Computed values

Cu (space group Fm3̄m, cubic), W-O pair (W on Cu's site and interstitial O), 108-site supercell, pair separation 4.11 Å, 1 common host neighbor, O coordinated by 6 Cu by r²SCAN => excess relaxation volume of the pair over the two separated defects combined 0.1 Å³, largest shift in position of any host atom 0.22 Å, partial charge on tungsten from Bader analysis 0.57 e, nearest W–Cu separation 2.51 Å, W off-site displacement 0.05 Å, partial charge on oxygen from Bader analysis -1.15 e